## anatase TiO2 (I41/amd), Al on Ti's site, charge -1, atom: Ti with 6 O at 1.87 to 2.00 Å, 3.7 Å from the defect
PBEsol ΔSCF on r²SCAN geometries results
remark: such values missed their lab check, which had only other elements
Ti 2p core-level shift relative to the perfect crystal: -0.12 eV